compound	symmetry	case	method	result
hexagonal C2Hf4In3	#187	-	r2SCAN, quasi-harmonic to first order	thermal expansion along c at 300 K by r2SCAN 7.2 10⁻⁶/K
monoclinic Cl2F3HOSn2	#12	-	HSE06	calculated least direct gap 4.45 eV
rhombohedral B4In3O12Tl	#167	-	r2SCAN+rVV10	density 6.11 g/cm³; energy above competing phases 3 meV/atom; cohesive energy 5.67 eV/atom
RaHgTe2	I4/mcm	-	r2SCAN+rVV10	formation energy -1.1 eV per atom
ThGeO4	I41/a	(112) surface	r2SCAN	surface energy 1.2 J/m²
monoclinic OsSiTe	#14	-	r2SCANh	calculated band gap 1.2 eV
tetragonal Ca2NNaTe	#123	face: (0 0 1)	PBEsol, with faces that a learned potential relaxed and DFT didn't	formation energy of a 5 nm particle, from slabs that a learned potential relaxed and DFT didn't -0.875 eV per atom
cubic N4Sc3Zr	#221	point defect V(N)^{0}	r2SCAN with the RPA's correction	energy of a vacancy of N with the RPA's correction 4.21 eV